At the HSE06 level, AcAs (space group Fm-3m, #225) shows a calculated band gap of 0.44 eV.
According to r2SCAN+rVV10, Th4Si3S (space group I4/mmm, #139) has a calculated band gap of 0.00 eV.